{"compound": "CGa2ReW3", "space_group": "Fd-3m", "method": "GGA-PBEsol", "cell volume per atom [Å^3/atom]": 13.4}
{"compound": "Hg4Li11SbSn4Te20", "space_group": "I-4", "method": "r2SCAN+rVV10", "incompressibility [GPa]": 27}
{"compound": "InPrS4Sr", "space_group": "Pnma", "method": "r2SCAN+rVV10", "modulus of rigidity [GPa]": 27, "E [GPa]": 72}
{"compound": "As2TiW7", "space_group": "Pmma", "method": "r²SCAN", "incompressibility [GPa]": 148}
{"compound": "sodium diselenide(10-10) slab", "space_group": "P6_3/mmc", "method": "r2SCAN+rVV10", "ionization potential (IP) [eV]": 3.55}
{"compound": "Ir3Pb2Pt2Sn4", "space_group": "P-3m1", "method": "r²SCAN", "cell volume per atom [Å^3/atom]": 21.5}
{"compound": "GeO6Zr2", "space_group": "I4_1/a", "system": "neutral O vacancy", "method": "r²SCAN", "vacancy-induced change in total magnetic moment [Bohr magnetons]": 0.00}
{"compound": "HNa7O4(01-12) slab", "space_group": "R3m", "method": "r²SCAN", "remark": "may be polar", "surface energy [J m⁻²]": 0.66}
{"compound": "K2O4Ti", "space_group": "C2/c", "method": "r²SCAN", "ρ [g/cm3]": 3.05, "decomposition energy (negative if stable) [meV/atom]": 20, "cohesion energy [eV per atom]": 4.79}
{"compound": "Mg2TeSe", "space_group": "I-42d", "method": "r²SCAN", "incompressibility [GPa]": 43}
{"compound": "NdNiSb2", "space_group": "P4/nmm", "method": "r²SCAN", "ρ [g/cm3]": 7.85, "decomposition energy (negative if stable) [meV/atom]": 45, "density of states at the Fermi level [per eV per atom]": 0.59}
{"compound": "Sn6Ge16IrSbO48", "space_group": "P1", "method": "r2SCANh", "calculated band-gap energy [eV]": 1.77}
{"compound": "B25C6N25", "space_group": "Imm2", "method": "r²SCAN", "E_f [eV per atom]": -1.19}
{"compound": "Pd7Se4", "space_group": "P21212", "method": "r²SCAN", "incompressibility [GPa]": 120}
{"compound": "B4Nb4ReW", "space_group": "P4/m", "method": "r²SCAN", "E_f [eV per atom]": -0.71}
{"compound": "AsIn4P3", "space_group": "P-43m", "method": "HSE", "calculated minimum direct band gap [eV]": 1.15, "calculated electronic band gap E_g with SOC included [eV]": 1.09}
{"compound": "Nb2N3", "space_group": "Immm", "method": "r²SCAN", "modulus of rigidity [GPa]": 110, "E [GPa]": 289}
{"compound": "Mg3NiO48P16V4", "space_group": "P2", "method": "r2SCAN+U", "remark": "the magnetic order is undecided", "maximum local moment m_max [Bohr magnetons]": 2.24, "magnetisation μ_0M [T]": 0.13, "lowest energy among non-FM spin configurations, referenced to FM [meV per magnetic atom]": -1}
{"compound": "AlBe2CuO4(10-10) slab", "space_group": "P-3m1", "method": "r²SCAN", "surface energy [J m⁻²]": 1.38}
{"compound": "GaLa2Se", "space_group": "Cmcm", "method": "r²SCAN", "ρ [g/cm3]": 6.16, "decomposition energy (negative if stable) [meV/atom]": 30, "cohesion energy [eV per atom]": 4.77, "density of states at the Fermi level [per eV per atom]": 0.56}
{"compound": "Mn2O12SnTi3", "space_group": "P2_1", "method": "r2SCAN+U", "calculated band-gap energy [eV]": 1.86}
{"compound": "AlCoRuSi", "space_group": "P2_1", "method": "r²SCAN", "incompressibility [GPa]": 201}
{"compound": "Ac3Fe2Ga2LaO12", "space_group": "R32", "method": "r²SCAN", "maximum local moment m_max [Bohr magnetons]": 3.83, "magnetisation μ_0M [T]": 0.00, "lowest energy among non-FM spin configurations, referenced to FM [meV per magnetic atom]": -187}
{"compound": "Al5La3O12 garnet", "method": "r2SCAN+U ΔSCF, scaled to measurement", "est. first 4f-to-5d transition energy of Ce(III) in absorption [eV]": 2.35}
{"compound": "Ag4BaSr3(201) slab", "space_group": "Pm", "method": "r²SCAN", "surface energy [J m⁻²]": 0.51}
{"compound": "Ni15SbTi4", "space_group": "P4/m", "method": "r²SCAN", "net magnetization [μB/atom]": 0.00}
{"compound": "F48Mn16Sr7Zn", "space_group": "P-31m", "method": "HSE", "net magnetization [μB/atom]": 0.00}
{"compound": "Zr2Ru3OsSi2", "space_group": "R3m", "method": "r²SCAN", "cell volume per atom [Å^3/atom]": 14.8}
{"compound": "Be2CdTe4Zn", "space_group": "Pc", "method": "r2SCAN+rVV10", "ρ [g/cm3]": 5.53, "decomposition energy (negative if stable) [meV/atom]": 18, "cohesion energy [eV per atom]": 3.06}
{"compound": "SnGe3(SeO3)8", "space_group": "P21/c", "method": "HSE", "calculated electronic band gap E_g with SOC included [eV]": 5.10}
{"compound": "Li2Ba3B12Se3", "space_group": "P-4m2", "method": "r²SCAN", "E_f [eV per atom]": -0.81}
{"compound": "Bi3NbO8", "space_group": "P-1", "method": "r²SCAN", "cell volume per atom [Å^3/atom]": 14.4}